First-principles data

When interstitial W in 4H-SiC (space group P63mc) is calculated with DD-RSH-CAM (remark: a lower state may be missing; spin-orbit coupling matters here, and is left out; less sure for a partly filled d or f shell; this method missed its lab check), the transition level above valence band (+3/+2) is 0.70 eV, the transition level below conduction band (+3/+2) is 2.63 eV, the transition level above valence band (+2/+1) is 1.30 eV, the transition level below conduction band (+2/+1) is 2.03 eV, the transition level above valence band (+1/0) is 2.06 eV and the transition level below conduction band (+1/0) is 1.28 eV.
We ran ωB97X-D3(BJ) on the abstraction reaction MoO2Cl2 + H → MoO2Cl + HCl in the gas phase and found that its Mo-Cl distance (reacting bond in the first reactant) is 2.24 Å, its Mo-Cl Mayer bond order (reacting bond in the first reactant) is 1.00 and its Hirshfeld charge on the Mo in the first reactant is 0.89 e.
When tetragonal (P42/nmc) ZrO2 with Si on 12.5% of the cation sites, with the dopants clustered on neighbouring sites (stress-free, Zr28Si4O64 cell) is calculated with r2SCAN+rVV10 (remark: not checked against measurements; the tetragonal cell is distorted, and is tetragonal only on average), the shortest edge of the pseudocubic cell is 5.043 Å, the middle edge of the pseudocubic cell is 5.063 Å and the longest edge of the pseudocubic cell is 5.171 Å.
We ran RPBE//rev-vdW-DF2 on CH3C(CH2)N* + O* -> CH3C(CH)N* + OH* on Mo (111) (remark: not checked against measurements) and found that its reaction energy (each species adsorbed separately) is -0.22 eV.
We ran PBEsol + Landauer transport on the hcp Ru(0001) / 7.1 O atoms per nm² / fcc Rh(111) junction (listed from the bottom up, strained by up to 0.3%, close-packed rows parallel) (remark: the same calculation in r2SCAN missed its lab check on sharp joins of pure metals; an idealized interface) and found that its specific resistance is 0.608 fΩ m², its mean electron reflection probability (incident from the lower Ru) is 48.1 %, its mean electron reflection probability (incident from the upper Rh) is 59.3 % and its Landauer conductance per area is 0.8839 ×10¹⁵ S/m².
When the surface dissociation step CH2CCHCCH2* + * → CH2CCHCCH* + H* on Al/Ni-terminated NiAl(110) is calculated with optB88-vdW//rev-vdW-DF2 (remark: the same calculation in rev-vdW-DF2 missed its lab check), the activation barrier from the adsorbed reactant is 1.11 eV.
When Ni3Sn (space group P63/mmc) is calculated with r2SCAN + spin-orbit coupling (remark: not checked against measurements), the ballistic conductance per area (across the (0001) plane) is 0.808 ×10¹⁵ S/m², the ballistic conductance per area (across the (10-10) plane) is 0.431 ×10¹⁵ S/m², the ballistic conductance per area (across the (11-20) plane) is 0.451 ×10¹⁵ S/m², the ballistic conductance per area (across the (10-11) plane) is 0.660 ×10¹⁵ S/m² and the ballistic conductance per area (mean over all planes) is 0.578 ×10¹⁵ S/m².
We ran r2SCAN+rVV10 on a free-standing (101) slab of polar orthorhombic (Pca21) Hf0.5Zr0.5O2 with 8 cation layers (polar axis c, Hf and Zr in alternate planes, at -3% biaxial strain, bare, faces named by its polarization as cut) (remark: this method missed its lab check; the film left that phase as it relaxed, and what it became depends on the search) and found that its change from the bulk in the spacing between cation layers 7 and 8 (counted from the polarization's positive face) is -6.8 %.
We ran r2SCAN+rVV10//rev-vdW-DF2 on the reaction 2 Ir(CH2CHCH2)(CO)3(g) + 9 Al(CH3)3(g) → Ir2Al9(s) + 33/2 C2H2(g) + 6 CO(g) + 29 H2(g) (remark: this method missed its lab check, putting depositions too far uphill) and found that its electronic reaction energy is 52.17 eV, its reaction free energy with each gas at 1 bar (200 °C) is 23.37 eV, its reaction free energy with each gas at 1 bar (300 °C) is 18.63 eV and its reaction free energy with each gas at 1 bar (400 °C) is 13.83 eV.
We ran rev-vdW-DF2 on the band of the Si-Cl stretch of Cl bonded to Si (mixed with the motion of the slab's own bonds; one mode per cell) at the reacting site before the step Cl* + H* → HCl(g) (with one atom from each of two neighbouring top atoms that aren't dimerised (SiH-Cl and SiH-H); each site atom also has an outer H) on otherwise H-passivated Si(001)-(2×1) surface (cell area 2.4 nm²) (remark: not checked against measurements) and found that its infrared intensity (per cell, field normal to the surface) is 23 km/mol.
We ran a collision-limit estimate on r2SCAN-D4//PBE0-D3(BJ) on the gas-phase reaction Ir(CO)3 → Ir(CO)2 + CO (remark: not checked against measurements; spin-orbit coupling is treated only roughly) and found that its log10 of an upper bound on the high-pressure rate constant in s⁻¹ (200 °C) is -2.5, its log10 of an upper bound on the high-pressure rate constant in s⁻¹ (300 °C) is 0.8 and its log10 of an upper bound on the high-pressure rate constant in s⁻¹ (400 °C) is 3.1.
When the (21-30)-plane 180° domain wall of wz-CdSe (kinked IDB*, kink spacing 2½ cells, migrating by kink motion, +3% biaxial strain perpendicular to the polar axis) is calculated with r²SCAN (remark: not checked against measurements), the wall energy is 79.8 mJ/m², the barrier for the whole wall to move one step is 45.9 mJ/m² and the change in polarization across the wall is 88.5 μC/cm².
We ran r2SCAN+rVV10 on SiH3(NMe2) adsorbed on amorphous InGaZnO4 with 6.9 OH per nm² (molecular adsorption, coverage 0.86 nm⁻²) (remark: not checked against measurements; partly dissociated, with a bond stretched by over 18%; one small patch, and a learned potential made the glass; the surface is metastable, as it has a lower form) and found that its adsorption energy (negative if bound) is -1.33 eV.
When the reaction Hacac → acac* + H* (by O-H scission, opening one of the surface's Si-N bonds; Hacac = acetylacetone (enol)) on amorphous Si3N4 with 4.3 NH2 and 4.3 NH per nm² (1.16 nm² cell) is calculated with HSE06-D3(BJ)//r2SCAN+rVV10 (remark: r2SCAN+rVV10 missed its lab check on barriers; its edge-sharing tetrahedra may be unusually reactive; one patch of a glass that a learned potential made; the slab has a lower form), the activation barrier (from the adsorbed state) is 0.44 eV and the transition-state energy (relative to the separated reactants) is -0.32 eV.
When CH3CH2CH2C* on NiSi(010) (Ni/Si termination, cell with b < a < c) is calculated with rev-vdW-DF2, the shortest bond from adsorbate C to surface Si is 1.86 Å, the shortest bond from adsorbate C to surface Ni is 2.15 Å and the longest C-C bond length within the adsorbate is 1.54 Å.
We ran LAK + a wind-force scattering model on the vacancy-mediated Nb self-diffusion jump in Nb (space group Im-3m) (2.86 Å hop along (0.5, 0.5, 0.5) in fractional coordinates) (remark: the same calculation in r2SCAN missed its lab check; its sign is often wrong in transition metals) and found that its electron-wind coefficient K, the wind's effective charge times the resistivity (negative if pushed along the electron flow) (current along the jump) is 139 μΩ cm.
When gaseous Mo(PH3) (name: (phosphine)molybdenum) is calculated with r2SCAN-D4//ωB97X-D3(BJ) (remark: the quintet is spin-contaminated, so the true gap may differ much; a species has a lower, rearranged form), the electronic energy of the quintet relative to the septet is 0.84 eV.
When antipolar orthorhombic (Pbca) Hf0.5Zr0.5O2 with Ge on 25% of the cation sites (stress-free, one quasi-random Hf12Zr12Ge8O64 cell) is calculated with r2SCAN+rVV10, the mean Bader charge of Ge is 2.50 e, the mean Bader charge of Hf is 2.73 e, the mean Bader charge of Zr is 2.69 e and the mean Bader charge of O is -1.33 e.
When the etch step (*O)Si(OH)3 + H3PO4(g) → *OH + Si(OH)3(OPO(OH)2)(g) (H3PO4 breaking the last Si-O back bond; once the site has reacted with 2 H2O) on OH-functionalized amorphous SiO2 at 4.1 OH/nm² (Si site with initial Si-O bond lengths of 1.61, 1.61, 1.63 and 1.65 Å, cleavage of the 1.63 Å bond, 1.45 nm² surface cell) is calculated with r2SCAN+rVV10 (remark: one patch of a glass that a learned potential made; one site of one small amorphous model; the surface is metastable, as it has a lower form), the Si-O distance at the transition state (a bond that the reaction forms) is 1.69 Å, the O-H distance at the transition state (a bond that the reaction forms) is 1.33 Å, the O-H distance at the transition state (a bond that the reaction breaks) is 1.12 Å, the Si-O distance at the transition state (a bond that the reaction breaks) is 2.08 Å and the lower bound on the transition state's imaginary frequency is 267 cm-1.
When interstitial oxygen in amorphous indium gallium zinc oxide (In:Ga:Zn = 1:3:2) (site hosting a peroxide anion at net defect charge 0, cation–O distances 1.92 Å (Ga) and 2.12 Å (Zn) for one atom, 1.89 Å (Ga) and 2.00 Å (Zn) for the other) is calculated with r²SCAN (remark: a learned potential made the glass; not checked against measurements, and a related check on crystals missed; a single hole may be bound too weakly; one site in one model), the effective correlation energy U is -0.42 eV.
When the third saddle point along the reaction coordinate for Ge–Sn cleavage by HF2⁻ in water (GeSn modeled as a GeH3-SnH3 cluster) (3 further explicit waters, etchant at 1 mol/L, direct path with no adduct; at this point: H transfer) is calculated with ωB97M-V/SMD//B3LYP-D4, the intrinsic atomic orbital charge on the central Ge is 0.85 e and the intrinsic atomic orbital charge on the leaving Sn is 0.10 e.
We ran HSE06 on r2SCAN geometries on a Zn atom (bonded to 4 O at 1.95 to 2.09 Å) in amorphous indium gallium zinc oxide with an atomic ratio of In:Ga:Zn = 2:1:1 (defect-free quenched configuration #2) (remark: such values missed their lab check; a learned potential made the glass) and found that its quadrupole coupling C_Q of ⁶⁷Zn is 53.2 MHz.
When an O vacancy near the amorphous-Al2O3/bixbyite-In2O3(001) interface (4.7 Å into the bixbyite In2O3 from interface 1, at a site bonded to 4 In) is calculated with r²SCAN (remark: one site in one model; one charge is only metastable; the same calculation in HSE06 missed its lab check), the transition level above valence band of bixbyite In2O3 (+2/+1) is 1.75 eV and the transition level above valence band of bixbyite In2O3 (+1/0) is 1.93 eV.
When the surface reaction NH2_ads + O_ads → NH_ads + OH_ads on Al-terminated Al3Ti(110) is calculated with RPBE//rev-vdW-DF2 (remark: not checked against measurements), the reaction energy (each species adsorbed separately) is 0.55 eV.
We ran CCSD(T)//ωB97X-D3(BJ) on electron-impact ion-pair formation from gas-phase CH2(SiCl3)2 giving rearranged SiCl3CHSiCl3⁺ and H⁻ (parent molecule: bis(trichlorosilyl)methane) (remark: not checked against measurements) and found that its thermochemical threshold energy at 0 K is 12.30 eV.
When tricarbonyl(trimethylenemethane)ruthenium adsorbed on a full inhibitor layer of pivalic acid (bound by tBuCOOH → C5H9O2* + ½ H2; 3.8 per nm²) on clean Ru(0001) (1.57 nm² supercell) is calculated with optB88-vdW//r2SCAN+rVV10 (remark: not checked against measurements), the molecular adsorption energy (negative if bound) is -0.77 eV.
We ran rev-vdW-DF2 on an adlayer of Cp on Si-terminated tetragonal WSi2(112) (surface cell area 1.66 nm²) (remark: not checked against measurements) and found that its mean formation energy per adsorbate (4.2 per nm², against CH4(g) and H2(g)) is 5.24 eV and its mean formation energy per adsorbate (4.8 per nm², against CH4(g) and H2(g)) is 5.39 eV.
We ran ωB97M-V/SMD//B3LYP-D4 on the second transition state in the aqueous cleavage of the Si-O bond of SiF2-O in the ring SiF2O(SiH2O)4 (a cluster model of SiO2) by water (helped by H3PO4) (3 further explicit waters, etchant at 1 mol/L, associative path; at this point: H transfer) and found that its Si-O Wiberg bond order (bond to the leaving group) is 0.45, its intrinsic atomic orbital charge on the central Si is 1.98 e and its intrinsic atomic orbital charge on the leaving O is -0.91 e.
We ran r²SCAN on Cl-doped Σ5 (001) twist grain boundary in fcc Ir (0.74 nm² per solute atom) (remark: only its sign was checked against measurements) and found that its Rice-Wang change in the work of separation per solute atom (negative if embrittling) (solute left where the cleavage finds it) is -4.18 eV and its change in the work of separation per area (solute left where the cleavage finds it) is -0.91 J/m².
When the aqueous reaction in which a water molecule, assisted by HF, cleaves the Si-Cl bond of SiCl(OH)2-Cl (3 added explicit waters, c(etchant) = 1 mol/L, along the associative path) is calculated with ωB97M-V/SMD//B3LYP-D4 (remark: this method missed its lab check), the Gibbs energy of the reactant complex relative to the separated reactants (25 °C) is 14.5 kJ/mol, the Gibbs energy of the first transition state relative to the separated reactants (Si-O forms, 25 °C) is 44.8 kJ/mol, the Gibbs energy of the intermediate relative to the separated reactants (adduct, 25 °C) is 27.8 kJ/mol, the Gibbs energy of the second transition state relative to the separated reactants (Si-Cl breaks and 3 H transfers, 25 °C) is 35.9 kJ/mol and the Gibbs energy of the product complex relative to the separated reactants (25 °C) is -13.8 kJ/mol.
We ran RPBE ΔSCF on r2SCAN+rVV10 geometries on a Ge atom (bonded to 4 Br) of gaseous germanium tetrabromide (GeBr4) (isolated molecule) (remark: a 3p hole stands in for the 3d one) and found that its core-level Ge 3d5/2 binding energy (from the vacuum level, calibrated to one measured line) is 38.62 eV and its core-level Ge 3d5/2 binding-energy shift (relative to Ge bonded to 4 H in gaseous GeH4) is 1.77 eV.
When the gas-phase dissociation AlMe(SiMe3)⁺ → Al(SiMe3) + CH3⁺ is calculated with ωB97M-V//ωB97X-D3(BJ) (remark: not checked against measurements), the dissociation energy at 0 K is 6.36 eV.